Simulation summary

[RPBE//r2SCAN+rVV10] bare tungsten(110), reaction C3H7O* → C3H7* + O* at a full inhibitor layer of isopropanol (bound by iPrOH → C3H7O* + ½ H2; 4.0 per nm²), simulation cell cross-section 1.48 nm² (remark: r2SCAN+rVV10 missed its lab check on layers' densities and losses; a higher saddle may lie on the way; an unconfirmed saddle; its electronic state is in doubt): energy barrier to reaction = 0.68 eV
[transition-state theory on optB88-vdW//r2SCAN+rVV10] amorphous HfO₂ surface bearing 6.7 OH groups per nm², reaction [C6H6N]* + ZrCl4 → Cl* + [C6H6N]ZrCl3 at a full inhibitor layer of aniline (bound by aniline + OH* → C6H6N* + H2O; 4.2 per nm²), A = 1.19 nm², P = 10 Pa (remark: not checked against measurements; one patch of a glass that a learned potential made; with estimated vibrations): log10 of the rate constant from the adsorbed state in s⁻¹ at 250 °C = 1.1
[transition-state theory on rev-vdW-DF2//r2SCAN+rVV10] TiN(100) (clean surface), reaction SiH3(NSi2H6) → SiH2(NSi2H6)* + H* at a full inhibitor layer of butanethiol (bound by BuSH → C4H9S* + ½ H2; 5.6 per nm²), less one molecule per cell,, A = 1.78 nm², P = 10 Pa (remark: not checked against measurements; its electronic state is in doubt; the reference layer relaxed to a lower form; with estimated vibrations): Arrhenius parameter E_a for the rate constant from the adsorbed state at 250 °C = 1.53 eV, log10 of the rate constant from the adsorbed state in s⁻¹ at 250 °C = -6.3
[HSE06-D3(BJ)//r2SCAN+rVV10] SiOCH model surface of methylated a-SiO₂ (2.8 Si-CH₃/nm², 1.4 OH/nm²), tricarbonyl(trimethylenemethane)ruthenium adsorbed on a full inhibitor layer of 1,3-diisopropylimidazol-2-ylidene (bound by IiPr + H* → C9H17N2*; 0.7 per nm²), simulation cell cross-section 1.45 nm² (remark: not checked against measurements; one patch of a glass that a learned potential made; the slab may have a lower form): energy change on adsorption of the intact molecule (negative if bound) = -0.63 eV